BaMg2Si2O7 (Pnma) by r²SCAN -> density 3.68 g/cm³, energy above competing phases 32 meV/atom, cohesive energy 6.01 eV/atom